First-principles data

[r²SCAN, averaged at 300 K] Ga2GeI8 [C2/m]: average effective mass of holes = 1.46 m_0